According to r2SCAN, a neutral N interstitial in Ta5WMo6 (space group Immm) (24-atom cell, from the pure elements) has a formation enthalpy of -0.79 eV. According to r²SCAN+rVV10, a neutral Sn-on-Fe antisite in MgFeSn2O6 (space group R3) (40-atom cell, from the pure elements) (remark: doubtful: it includes the strain energy of another functional's geometry) has a formation enthalpy of 0.66 eV.